DFT results

| Crystal | Space group | System | Method | Remark | VBM depth below vacuum [eV] | lab value |
|---|---|---|---|---|---|---|
| Al2O3 | - | (0001) surface slab, around 11 angstroms thick, outermost aluminum swapped out for scandium | DFT (PBEsol) | - | 3.0 | - |
| BiSbTe3 | P21/m | sheet, 1 layer | PBE0@PBE | - | 5.6 | - |
| (11-20) In2GaSb3 surface | P3m1, trigonal | 9.0 Å thick film | DFT (PBE) | - | 4.4 | - |
| (11-20) K4ZnAs2 surface | R-3m, rhombohedral | 5.7 Å thick film | DFT (PBEsol) | - | 2.1 | - |
| (100) laurionite-type HPbOBr surface | - | 3.6 Å thick film | HSE06@PBE | - | 6.6 | - |
| (10-10) α-HgS surface | - | 11.9 Å thick film | optB86b-vdW | - | 6.0 | HgS (phase not stated): ionisation energy = 5.9 eV (photoelectric threshold) |
| SnGeO4 | P21/c | (010) surface, 7.5 Å film | PBE0@PBE | - | 9.2 | - |
| (11-20) ordered Cd0.5Hg0.5S surface | P3m1, trigonal | 8.3 Å thick film | HSE06 hybrid DFT | - | 6.5 | - |
| (100) ordered Hf0.5Ti0.5O2 surface | C2/m, monoclinic | 10.1 Å thick film | DFT (PBEsol) | - | 6.0 | - |
| (100) Bi2Se3 surface | Pnma, orthorhombic | 5.8 Å thick film | WC | - | 5.4 | - |
| YScInN3 | I4mm | (110) surface, 4.7 Å film | DFT (PBEsol) | - | 3.6 | - |
| CuPt-ordered InGaP2 | R3m | (11-20) surface, 8.0 Å film | DFT (PBEsol) | - | 5.3 | - |
| (110) chalcopyrite BeSiN2 surface | - | 5.8 Å thick film | DFT (PBE) | - | 6.2 | - |
| AlGaAs2 | Cm | (010) surface, 11.9 Å film | r2SCAN meta-GGA | - | 5.5 | - |
| (10-10) wurtzite AlN surface | - | 10.8 Å thick film | DFT (PBE) | - | 5.6 | AlN (P63mc): ionisation energy = 9.5 eV (air-exposed epitaxial film, unchanged after sputter and anneal, synchrotron ARUPS) |
| ordered GaTe0.5Se0.5 | P3m1, trigonal | nanosheet, number of layers: 2 | DFT-LDA | - | 5.1 | - |
| Janus SnSSe | P3m1, trigonal | nanosheet, number of layers: 1 | HSE06@PBE | doubtful | 6.4 | - |
| Sb4SeTe5 | P2/m | sheet, 2 layers | PBE+D3(BJ) | - | 4.7 | - |
| (100) Si2CGe surface | Pmn2_1, orthorhombic | 10.2 Å thick film | PW91 | - | 4.9 | - |
| (111) diamond-cubic Ge surface | Fd-3m, cubic | 13.3 Å slab, dangling bonds saturated with H | r2SCAN meta-GGA | - | 4.6 | - |
| Sn2GeSe6 | - | Sn_Se⁰ center (next to 1 Ge and 2 Sn) in a sheet, 27-atom supercell | DFT (PBE) | doubtful | 4.9 | - |
| Ga2AlP3 | P3m1 | (11-20) surface, 3.8 Å film | HSE06@PBE | - | 6.2 | - |
| SnSi5 | P3m1 | (11-20) surface, 4.0 Å film, hydrogen-capped | HSEsol | - | 5.5 | - |
| α-GeTe | R3m | (11-20) surface, 12.5 Å film | DFT (PBEsol) | - | 4.7 | - |
| (100) Ga3Al2P4As surface | Imm2, orthorhombic | 5.9 Å thick film | DFT (PBE) | - | 5.5 | - |
| (001) baddeleyite-type NbNO surface | P2_1/c, monoclinic | 7.6 Å thick film | DFT (PBE) | - | 6.8 | - |
| 4H-SiC | P63mc | (10-10) surface, 10.7 Å film, hydrogen-capped | DFT-LDA | - | 5.1 | - |
| (11-20) HfSiC2 surface | P3m1, trigonal | 5.0 Å thick film | PW91 | - | 3.7 | - |
| CuNbO3 | R-3c | (11-20) surface, 5.1 Å film | DFT (PBE) | - | 5.8 | - |
| (010) Na2SeO4 surface | Fddd, orthorhombic | 5.2 Å thick film | vdW-DF-cx | - | 6.7 | - |
| (11-20) CdZnSeTe surface | R3m, rhombohedral | 19.7 Å thick film | DFT-LDA | - | 5.6 | - |
| (11-20) PbSnSeTe surface | R3m, rhombohedral | 8.8 Å thick film | HSE06@PBE | - | 4.8 | - |